[HSE06] YRuGa (space group P-6m2), neutral Y vacancy, simulation box of 36 atoms: DOS near EF (about ±0.4 eV) = 0.482 states/eV per atom
[r²SCAN+D3(BJ)] NpOI (space group P4/nmm), sheet, 1 layer: E_form = -2.58 eV/atom
[r2SCAN] Cd3Hg3S5Te (space group Cm), In-for-Hg substitution (next to 4 S), 1 out of 9: a-axis length = 7.382 Å, length of lattice vector b = 12.81 Å, c = 6.952 Å, mean distance between the dopant and its 4 nearest neighbours = 2.524 Å, volume change per atom = 0.860 %
[v2-sregTM] MgSc2Ir (space group Fm-3m), (110) surface, 11.7 Å film: DOS near EF (about ±0.2 eV) = 0.956 states/eV per atom
[PBEsol] Al2MnWO8 (space group Cmmm), Cd-for-Al substitution, 1 out of 4: substitutional energy = 6.59 eV
[r2SCAN] BaInSnH (space group P3m1), Si substituting for In, 1 in 9: a-axis length = 4.766 Å, c = 5.413 Å, mean distance between the dopant and the closest atom = 1.585 Å, volume change per atom = -1.008 %
[rVV10] HfZrCl4 (space group Pm): V/N = 21.8 Å³ per atom
[MACE-MPA-0 (machine-learned potential)] Co6SiGe3 (space group Cm): G_Hill = 63.77 GPa, E_Hill = 170.8 GPa, maximum phonon frequency at Γ (simulation cell) = 337.7 cm^-1, enthalpy of mixing ΔH_mix from the P-3m1 end members Co3Si2 and Co3Ge2 = 5.294 meV/atom, isotropic Poisson ratio (VRH) = 0.340, aggregate compressional wave velocity VP = 5.757 km s⁻¹
[PBEsol] Cs4RuO4 (space group C2/m): minimum optical phonon frequency ω_min at the Γ point (imaginary modes negative) = 55.58 cm^-1
[rVV10] TaS2 (space group R-3m), O substituting for S (site 1 of 2), 1 in 16: DOS near EF (about ±0.4 eV) = 0.486 states/eV per atom
[GFN1-xTB (tight binding)] Nb2WMoSe8 (space group P-6m2), neutral antisite W on the Nb sublattice, simulation box of 36 atoms: DOS near EF (about ±0.4 eV) = 0.534 states/eV per atom
[HSE06] TiBi2 (space group Fddd), (100) surface, 5.7 Å film: calculated electronic band gap = 0.00 eV
[r2SCAN] Ti5CuSb2 (space group C2/c), Zn substituting for Cu, 1 in 4: DOS near EF (about ±0.4 eV) = 1.011 states/eV per atom
[r²SCAN+SOC] Sr2Ag3GaAl4 (space group P-4m2), neutral Ar interstitial, 30-atom cell, from the pure elements (remark: doubtful: it includes the strain energy of another functional's geometry): E_f = 4.06 eV
[PBEsol] NbMnAs(10-10) slab (space group P-62m), t_film = 16.7 Å (remark: not the ground state; doubtful): work function Φ = 4.01 eV
[LDA] Rb2Zn2OS2 (space group C2/m), neutral Rb vacancy, simulation box of 28 atoms: calculated width of the largest electronic gap close to EF = 2.429 eV, calculated energy gap between occupied and unoccupied states = 0.000 eV
[r²SCAN+rVV10] α-CuI2O6, N-for-O substitution (site 3 of 6), 1 out of 24 (remark: doubtful: it includes the strain energy of another functional's geometry): substitutional energy = 4.14 eV
[BEEF-vdW] NaPdTl2F6 (space group I4/mmm): DOS near EF (about ±0.2 eV) = 0.507 states/eV per atom
[PBEsol] YZnAsO (space group R-3m), (11-20) surface, 3.9 Å film: surface energy per unit area = 0.83 J m⁻²
[optB88-vdW] SrAg2SiTe4 (space group I222), Sb-for-Si substitution, 1 out of 4 (remark: doubtful: it includes the strain energy of another functional's geometry): substitutional energy = 0.89 eV
[r2SCAN] Ta2Nb3Ru(010) slab (space group Cmmm), t_film = 13.6 Å: mean distance to the closest neighbouring atom = 2.742 Å, slab thickness between the outermost nuclei = 11.46 Å, closest atom–atom distance = 2.631 Å
[BEEF-vdW] Ta5Ru6Pt (space group Immm): calculated electronic band gap = 0.00 eV
[LDA] Ba2SnBi2(100) slab (space group P4/mbm), t_film = 16.8 Å: work function Φ = 3.20 eV
[r2SCAN] RhIn2S4 (space group Imma), Cl substituting for S (next to 3 In and 1 Rh), 1 in 16: DOS near EF (about ±0.4 eV) = 0.229 states/eV per atom